Relaxed structures from a DFT study of S on Ge's site at the 90° Shockley partial in Ge (Fd-3m)

They can include metastable forms and reference structures, such as a clean host or a free molecule. Learned potentials proposed many of the starting structures, and made any amorphous part.

The defect in the dipole's cell (Ge575S, charge +1, net moment 1 μB), relaxed in r2SCAN:
576
Lattice="19.6782 -19.7375 0.0104 21.9969 19.7375 -0.0297 0 0 16.0607" pbc="T T T"
Ge 20.509 -16.856 0.01
Ge 22.789 -16.017 0.01
Ge 15.738 -13.567 0.008
Ge 22.698 -13.559 0.008
Ge 18.056 -12.739 0.011
Ge 24.977 -12.691 0.007
Ge 11.007 -10.304 0.012
Ge 18.021 -10.273 0.009
Ge 24.95 -10.247 0.006
Ge 20.343 -9.455 0.009
Ge 20.367 -6.995 0.011
Ge 27.271 -6.988 0.003
Ge 15.73 -6.163 0.003
Ge 22.689 -6.173 0.012
Ge 29.571 -6.17 0.002
Ge 8.615 -6.146 0.006
Ge 15.829 -3.692 0.006
Ge 22.775 -3.717 0.017
Ge 3.834 -2.879 0.015
Ge 18.201 -2.883 0.008
Ge 25.098 -2.896 0.024
Ge 18.51 -0.43 0.016
Ge 25.347 -0.449 -0.007
Ge 1.135 0.414 0.022
Ge 20.841 0.418 0.003
Ge 35.532 2.815 -0.006
Ge 7.674 2.919 -0.006
Ge 21.143 2.869 0.008
Ge 14.356 3.021 0.018
Ge 30.622 3.562 0.025
Ge 23.489 3.703 0.011
Ge 37.833 3.705 -0.013
Ge 16.659 3.763 0.007
Ge 30.646 6.074 0.007
Ge 16.722 6.198 0.007
Ge 23.608 6.164 0.003
Ge 32.998 6.924 -0.016
Ge 19.026 7.005 0.001
Ge 25.95 6.972 0.007
Ge 25.985 9.442 -0.002
Ge 12.161 9.463 -0.015
Ge 19.05 9.452 -0.001
Ge 14.464 10.249 0.02
Ge 21.354 10.279 -0.008
Ge 28.318 10.256 0.006
Ge 14.444 12.68 0.049
Ge 21.32 12.736 -0.015
Ge 28.293 12.736 -0.008
Ge 23.625 13.561 -0.015
Ge 23.529 16.021 -0.02
Ge 18.905 16.832 -0.025
Ge 29.633 -3.707 0.056
Ge 31.949 -2.989 0.131
Ge 3.5 -0.415 0.076
Ge 7.951 0.45 0.07
Ge 13.922 0.643 0.278
Ge 32.48 -0.649 0.649
Ge 11.603 0.65 1.307
Ge 34.795 -0.627 1.698
Ge 11.042 3.003 1.843
Ge 12.199 -6.085 1.942
Ge 12.233 -3.579 1.875
Ge 8.718 7.07 1.938
Ge 17.052 -16.855 2.013
Ge 19.345 -16.015 2.018
Ge 19.238 -13.558 2.015
Ge 26.126 -13.524 1.999
Ge 14.508 -12.798 2.014
Ge 21.54 -12.733 2.014
Ge 14.502 -10.301 2.008
Ge 21.503 -10.276 2.013
Ge 28.379 -10.245 1.984
Ge 16.841 -9.467 2.019
Ge 30.688 -9.48 1.995
Ge 9.841 -9.442 2.022
Ge 23.806 -9.442 2.015
Ge 30.683 -7.056 2.001
Ge 16.872 -6.987 2.024
Ge 23.83 -6.991 2.017
Ge 9.845 -6.93 2.009
Ge 19.216 -6.175 2.022
Ge 26.14 -6.174 2.012
Ge 5.038 -3.69 2.029
Ge 19.315 -3.708 2.03
Ge 26.226 -3.723 2.021
Ge 35.23 -3.015 1.994
Ge 21.66 -2.88 2.026
Ge 7.359 -2.827 2.041
Ge 14.676 -2.817 1.991
Ge 28.786 -0.462 1.973
Ge 21.914 -0.423 2.024
Ge 17.486 0.421 2.047
Ge 24.263 0.422 2.01
Ge 39.377 0.419 1.968
Ge 4.267 2.886 2.011
Ge 17.715 2.877 2.019
Ge 24.637 2.865 2.012
Ge 34.178 3.527 1.989
Ge 27.039 3.632 2.006
Ge 20.036 3.704 2.019
Ge 6.511 3.77 1.979
Ge 13.271 3.9 2
Ge 34.162 6.049 1.987
Ge 27.129 6.12 1.998
Ge 20.145 6.161 2.01
Ge 13.299 6.306 2.011
Ge 29.492 6.913 2.033
Ge 15.611 7.03 2.015
Ge 22.465 6.993 2.01
Ge 29.51 9.42 2.01
Ge 15.616 9.457 2.022
Ge 22.502 9.455 2.003
Ge 17.908 10.277 2.006
Ge 24.824 10.276 2.003
Ge 17.872 12.721 1.999
Ge 24.8 12.743 1.997
Ge 20.159 13.552 1.994
Ge 27.119 13.578 1.999
Ge 20.061 16.002 1.982
Ge 22.338 16.843 1.985
Ge 22.024 19.306 1.991
Ge 32.979 -6.286 2.091
Ge 32.969 -3.865 2.144
Ge 28.534 -2.915 2.066
Ge 15.173 -0.385 2.09
Ge 4.673 0.434 2.084
Ge 31.713 2.757 2.103
Ge 7.087 -0.355 2.195
Ge 31.089 0.35 2.374
Ge 11.741 -0.356 3.611
Ge 35.782 0.354 3.794
Ge 11.131 -2.766 3.911
Ge 38.191 -0.44 3.916
Ge 9.887 3.857 3.862
Ge 9.873 6.28 3.922
Ge 20.517 -16.852 4.025
Ge 22.795 -16.011 4.029
Ge 15.732 -13.585 4.015
Ge 22.693 -13.56 4.022
Ge 18.052 -12.752 4.02
Ge 24.979 -12.729 4.017
Ge 11.009 -10.306 4.024
Ge 18.023 -10.285 4.02
Ge 24.94 -10.286 4.018
Ge 20.345 -9.463 4.021
Ge 27.232 -9.468 4.001
Ge 13.337 -9.431 4.007
Ge 20.375 -7.001 4.023
Ge 27.234 -7.041 4.015
Ge 13.351 -6.926 3.985
Ge 29.543 -6.309 4.013
Ge 22.694 -6.17 4.023
Ge 8.685 -6.058 4.028
Ge 15.712 -6.133 4.029
Ge 29.576 -3.907 4.036
Ge 36.344 -3.773 4.027
Ge 15.784 -3.651 4.039
Ge 22.795 -3.714 4.024
Ge 8.672 -3.536 4.021
Ge 3.805 -2.889 4.026
Ge 18.177 -2.867 4.039
Ge 25.116 -2.887 4.023
Ge 3.479 -0.425 4.031
Ge 25.342 -0.431 4.013
Ge 1.153 0.423 4.002
Ge 27.656 0.383 3.966
Ge 28.166 2.809 4.048
Ge 35.495 2.821 3.967
Ge 14.291 2.911 3.986
Ge 21.156 2.871 4.026
Ge 7.622 3.018 4.013
Ge 16.606 3.707 4.022
Ge 23.503 3.704 4.022
Ge 37.816 3.685 3.98
Ge 16.701 6.158 4.02
Ge 23.619 6.168 4.014
Ge 33.002 6.921 4.006
Ge 19.01 6.98 4.016
Ge 25.967 6.971 4.007
Ge 12.158 7.079 4.012
Ge 19.041 9.431 4.009
Ge 12.153 9.5 4.016
Ge 26.006 9.453 4.003
Ge 14.47 10.24 4.035
Ge 21.344 10.266 4.012
Ge 28.343 10.291 4.009
Ge 21.312 12.723 4.003
Ge 28.341 12.789 4.001
Ge 16.725 13.522 4.014
Ge 23.615 13.547 4.003
Ge 23.511 16.006 3.993
Ge 18.911 16.845 3.986
Ge 18.481 -0.413 4.103
Ge 14.034 0.448 4.069
Ge 20.844 0.418 4.064
Ge 30.611 3.572 4.138
Ge 30.648 6.077 4.074
Ge 14.456 12.661 4.063
Ge 31.806 -3.01 4.158
Ge 8.051 0.629 4.299
Ge 31.237 -0.659 4.678
Ge 10.359 0.642 5.343
Ge 28.933 -0.647 5.77
Ge 34.919 -0.452 5.913
Ge 39.358 0.409 5.928
Ge 10.92 2.984 5.872
Ge 17.024 -16.866 6.023
Ge 19.326 -16.029 6.03
Ge 19.227 -13.569 6.031
Ge 26.124 -13.51 6.04
Ge 14.559 -12.742 6.023
Ge 21.531 -12.744 6.032
Ge 14.53 -10.264 6.012
Ge 21.494 -10.287 6.031
Ge 28.386 -10.258 6.003
Ge 23.797 -9.46 6.025
Ge 30.686 -9.461 6.037
Ge 9.84 -9.446 6.033
Ge 16.863 -9.448 6.025
Ge 16.891 -6.979 6.024
Ge 23.817 -7.012 6.03
Ge 30.685 -7.042 6.043
Ge 9.845 -6.94 6.032
Ge 19.233 -6.169 6.029
Ge 26.122 -6.206 6.023
Ge 12.193 -6.093 6.009
Ge 26.185 -3.77 6.03
Ge 5.019 -3.713 6.024
Ge 19.34 -3.708 6.031
Ge 12.22 -3.589 5.986
Ge 28.487 -3.022 6.012
Ge 21.688 -2.875 6.034
Ge 35.181 -2.922 6.009
Ge 7.32 -2.824 6.017
Ge 24.318 0.423 6.041
Ge 4.272 2.898 6.026
Ge 17.703 2.871 6.036
Ge 24.634 2.874 6.034
Ge 20.034 3.697 6.032
Ge 27.007 3.682 6.033
Ge 34.323 3.665 6.013
Ge 6.521 3.792 6.042
Ge 13.228 3.75 6
Ge 34.237 6.141 6.007
Ge 13.263 6.198 6.008
Ge 20.144 6.158 6.026
Ge 27.115 6.151 6.027
Ge 8.732 7.047 5.958
Ge 15.576 6.983 6.026
Ge 22.468 6.982 6.024
Ge 29.467 6.962 6.046
Ge 15.6 9.419 6.035
Ge 22.502 9.444 6.018
Ge 29.501 9.45 6.025
Ge 17.898 10.244 6.016
Ge 24.827 10.253 6.018
Ge 17.876 12.687 6.006
Ge 24.796 12.724 6.008
Ge 20.155 13.553 6.006
Ge 27.112 13.557 6.008
Ge 20.069 16.01 5.997
Ge 22.348 16.849 5.999
Ge 22.045 19.316 5.973
Ge 32.985 -6.274 6.073
Ge 32.965 -3.853 6.113
Ge 14.631 -2.815 6.072
Ge 6.805 -0.385 6.126
Ge 21.982 -0.423 6.05
Ge 4.502 0.431 6.064
Ge 17.315 0.428 6.113
Ge 32 2.799 6.118
Ge 14.889 -0.347 6.212
Ge 32.64 0.386 6.356
Ge 10.228 -0.389 7.621
Ge 10.851 -2.803 7.916
Ge 27.953 0.342 7.895
Ge 36.049 0.378 7.901
Ge 9.889 3.844 7.913
Ge 20.507 -16.857 8.04
Ge 22.788 -16.018 8.041
Ge 15.741 -13.565 8.037
Ge 22.697 -13.56 8.039
Ge 18.059 -12.737 8.041
Ge 24.976 -12.693 8.038
Ge 11.012 -10.296 8.042
Ge 18.025 -10.27 8.039
Ge 24.949 -10.251 8.036
Ge 13.349 -9.455 8.022
Ge 20.347 -9.451 8.039
Ge 27.25 -9.433 8.011
Ge 13.379 -6.966 8
Ge 20.376 -6.988 8.042
Ge 27.272 -6.994 8.028
Ge 15.734 -6.16 8.034
Ge 22.701 -6.164 8.039
Ge 29.579 -6.195 8.047
Ge 8.614 -6.146 8.037
Ge 29.625 -3.752 8.048
Ge 36.341 -3.8 7.987
Ge 8.529 -3.669 8.027
Ge 15.833 -3.69 8.037
Ge 22.807 -3.704 8.044
Ge 3.833 -2.879 8.046
Ge 18.207 -2.88 8.039
Ge 25.14 -2.877 8.035
Ge 25.528 -0.436 7.982
Ge 38.352 -0.438 7.971
Ge 20.87 0.415 8.043
Ge 28.219 2.807 7.995
Ge 35.536 2.817 8.018
Ge 7.673 2.919 8.025
Ge 21.154 2.868 8.043
Ge 14.353 3.023 8.049
Ge 23.502 3.698 8.042
Ge 37.836 3.707 8.017
Ge 16.657 3.765 8.038
Ge 30.657 6.091 8.033
Ge 16.72 6.2 8.037
Ge 23.613 6.159 8.037
Ge 9.865 6.266 7.968
Ge 33.006 6.936 8.012
Ge 12.161 7.046 8.014
Ge 19.025 7.006 8.031
Ge 25.96 6.953 8.045
Ge 25.99 9.429 8.035
Ge 12.157 9.47 8.023
Ge 19.049 9.453 8.029
Ge 14.466 10.238 8.042
Ge 21.353 10.28 8.023
Ge 28.32 10.255 8.037
Ge 21.32 12.737 8.016
Ge 28.293 12.735 8.023
Ge 16.728 13.503 8.003
Ge 23.624 13.56 8.015
Ge 23.529 16.021 8.01
Ge 18.909 16.833 8
Ge 3.498 -0.415 8.108
Ge 18.529 -0.428 8.053
Ge 1.131 0.414 8.055
Ge 7.949 0.449 8.1
Ge 30.629 3.592 8.05
Ge 14.448 12.663 8.06
Ge 31.937 -2.999 8.152
Ge 13.918 0.645 8.308
Ge 32.513 -0.652 8.61
Ge 11.6 0.651 9.338
Ge 34.796 -0.64 9.721
Ge 12.232 -3.579 9.905
Ge 11.041 3.004 9.873
Ge 17.052 -16.856 10.044
Ge 19.345 -16.015 10.049
Ge 19.239 -13.557 10.046
Ge 26.126 -13.524 10.031
Ge 14.514 -12.792 10.044
Ge 21.541 -12.731 10.045
Ge 14.507 -10.296 10.038
Ge 21.507 -10.273 10.043
Ge 28.378 -10.243 10.017
Ge 16.845 -9.463 10.049
Ge 30.685 -9.476 10.043
Ge 23.81 -9.437 10.045
Ge 23.838 -6.985 10.045
Ge 9.845 -6.929 10.04
Ge 26.15 -6.166 10.037
Ge 12.199 -6.084 9.972
Ge 26.247 -3.712 10.042
Ge 35.246 -3.024 10.013
Ge 21.677 -2.876 10.048
Ge 14.676 -2.816 10.019
Ge 28.875 -0.459 10.042
Ge 21.986 -0.424 10.048
Ge 24.375 0.407 10.003
Ge 39.371 0.417 10.006
Ge 4.266 2.887 10.043
Ge 17.715 2.88 10.049
Ge 24.662 2.858 10.041
Ge 34.196 3.541 10.017
Ge 27.066 3.605 10.044
Ge 20.036 3.706 10.046
Ge 6.51 3.77 10.01
Ge 13.269 3.901 10.03
Ge 27.142 6.103 10.047
Ge 34.17 6.059 10.015
Ge 20.145 6.163 10.039
Ge 13.298 6.306 10.043
Ge 15.609 7.032 10.045
Ge 22.465 6.993 10.038
Ge 8.717 7.071 9.971
Ge 29.511 9.421 10.042
Ge 22.501 9.455 10.034
Ge 17.907 10.278 10.035
Ge 24.824 10.275 10.032
Ge 17.871 12.721 10.028
Ge 24.799 12.743 10.027
Ge 20.157 13.553 10.024
Ge 27.119 13.577 10.029
Ge 20.059 16.004 10.011
Ge 22.337 16.844 10.015
Ge 22.021 19.307 10.025
Ge 9.842 -9.441 10.052
Ge 30.68 -7.051 10.053
Ge 16.877 -6.983 10.054
Ge 32.989 -6.32 10.103
Ge 19.223 -6.171 10.051
Ge 33.003 -3.913 10.124
Ge 5.037 -3.691 10.061
Ge 19.326 -3.704 10.057
Ge 28.565 -2.906 10.061
Ge 7.357 -2.827 10.072
Ge 15.172 -0.384 10.116
Ge 4.672 0.434 10.115
Ge 17.485 0.423 10.073
Ge 31.739 2.79 10.116
Ge 29.499 6.914 10.064
Ge 15.615 9.458 10.052
Ge 7.086 -0.356 10.226
Ge 31.186 0.377 10.34
Ge 11.739 -0.357 11.639
Ge 35.756 0.345 11.83
Ge 11.13 -2.766 11.94
Ge 9.886 3.856 11.894
Ge 15.731 -13.587 12.047
Ge 24.983 -12.721 12.048
Ge 24.946 -10.275 12.049
Ge 27.239 -9.452 12.033
Ge 13.338 -9.43 12.037
Ge 27.245 -7.018 12.046
Ge 13.351 -6.925 12.015
Ge 25.117 -2.896 12.041
Ge 38.175 -0.441 11.954
Ge 1.152 0.424 12.034
Ge 27.704 0.363 12.047
Ge 35.493 2.817 11.999
Ge 14.291 2.909 12.014
Ge 21.157 2.871 12.05
Ge 7.622 3.018 12.044
Ge 23.506 3.7 12.04
Ge 37.815 3.681 12.012
Ge 23.62 6.166 12.041
Ge 9.873 6.28 11.953
Ge 33.008 6.923 12.037
Ge 19.008 6.982 12.045
Ge 25.966 6.975 12.036
Ge 12.159 7.076 12.046
Ge 19.039 9.433 12.039
Ge 26.005 9.456 12.033
Ge 21.342 10.268 12.041
Ge 28.344 10.29 12.04
Ge 21.31 12.725 12.033
Ge 28.341 12.788 12.032
Ge 16.726 13.519 12.045
Ge 23.612 13.55 12.031
Ge 23.508 16.007 12.023
Ge 18.909 16.846 12.017
Ge 20.518 -16.85 12.056
Ge 22.796 -16.007 12.06
Ge 22.696 -13.555 12.053
Ge 18.052 -12.752 12.051
Ge 11.011 -10.304 12.055
Ge 18.024 -10.285 12.051
Ge 20.346 -9.462 12.051
Ge 20.377 -7.001 12.053
Ge 22.698 -6.17 12.051
Ge 29.545 -6.249 12.067
Ge 8.685 -6.058 12.058
Ge 15.713 -6.132 12.058
Ge 29.62 -3.816 12.053
Ge 36.345 -3.777 12.056
Ge 22.791 -3.715 12.053
Ge 15.784 -3.65 12.067
Ge 8.671 -3.536 12.052
Ge 31.905 -3.042 12.144
Ge 3.803 -2.889 12.057
Ge 18.178 -2.866 12.063
Ge 3.478 -0.424 12.063
Ge 18.488 -0.412 12.12
Ge 25.366 -0.449 12.071
Ge 14.032 0.447 12.096
Ge 20.856 0.417 12.069
Ge 28.206 2.812 12.122
Ge 16.604 3.71 12.051
Ge 30.654 6.082 12.105
Ge 16.699 6.163 12.051
Ge 12.155 9.496 12.053
Ge 14.471 10.239 12.068
Ge 14.458 12.659 12.094
Ge 30.642 3.577 12.17
Ge 8.051 0.629 12.329
Ge 31.434 -0.698 12.53
Ge 10.36 0.641 13.374
Ge 10.921 2.983 13.902
Ge 14.527 -10.268 14.042
Ge 28.387 -10.255 14.033
Ge 12.193 -6.093 14.039
Ge 12.22 -3.59 14.015
Ge 35.189 -2.924 14.045
Ge 7.32 -2.824 14.048
S 28.768 -0.596 14.006
Ge 34.88 -0.46 13.954
Ge 39.353 0.408 13.959
Ge 13.231 3.745 14.03
Ge 34.322 3.655 14.047
Ge 34.233 6.133 14.04
Ge 13.267 6.191 14.038
Ge 8.733 7.049 13.988
Ge 22.466 6.982 14.05
Ge 22.501 9.445 14.045
Ge 17.899 10.245 14.048
Ge 24.824 10.261 14.043
Ge 17.875 12.687 14.039
Ge 24.794 12.729 14.036
Ge 20.154 13.553 14.038
Ge 27.111 13.558 14.038
Ge 20.064 16.011 14.03
Ge 22.345 16.849 14.031
Ge 22.042 19.317 14.004
Ge 17.023 -16.865 14.055
Ge 19.326 -16.028 14.062
Ge 19.229 -13.567 14.062
Ge 26.125 -13.508 14.07
Ge 14.556 -12.747 14.054
Ge 21.535 -12.738 14.062
Ge 21.499 -10.279 14.062
Ge 16.86 -9.451 14.055
Ge 30.685 -9.456 14.067
Ge 9.84 -9.447 14.064
Ge 23.805 -9.446 14.056
Ge 16.888 -6.981 14.054
Ge 23.824 -6.993 14.062
Ge 30.686 -7.032 14.074
Ge 9.845 -6.94 14.062
Ge 32.99 -6.279 14.111
Ge 19.23 -6.172 14.058
Ge 26.14 -6.183 14.058
Ge 5.019 -3.713 14.054
Ge 19.332 -3.711 14.058
Ge 26.173 -3.732 14.068
Ge 28.499 -2.981 14.062
Ge 21.678 -2.878 14.06
Ge 14.631 -2.816 14.1
Ge 21.952 -0.425 14.069
Ge 4.504 0.432 14.093
Ge 17.313 0.428 14.131
Ge 24.275 0.43 14.059
Ge 4.273 2.9 14.056
Ge 17.701 2.871 14.062
Ge 24.621 2.878 14.061
Ge 20.032 3.697 14.055
Ge 26.992 3.694 14.064
Ge 6.522 3.794 14.073
Ge 20.142 6.158 14.053
Ge 27.111 6.163 14.057
Ge 15.575 6.986 14.06
Ge 29.469 6.959 14.079
Ge 15.599 9.425 14.072
Ge 29.501 9.449 14.056
Ge 32.979 -3.861 14.154
Ge 6.806 -0.385 14.157
Ge 14.888 -0.347 14.236
Ge 31.997 2.787 14.152
Ge 32.574 0.365 14.416
Ge 10.23 -0.389 15.651
Ge 10.852 -2.803 15.946
Ge 36.038 0.379 15.927
Ge 9.89 3.843 15.943
Ge 27.252 -9.43 16.041
Ge 13.376 -6.97 16.03
Ge 36.334 -3.798 16.031
Ge 38.344 -0.44 16
Ge 27.698 0.351 16.004
Ge 28.189 2.806 16.016
Ge 9.866 6.266 15.997
Ge 12.164 7.041 16.04
Ge 16.728 13.505 16.038
Ge 13.345 -9.46 16.052
Ge 8.53 -3.669 16.056
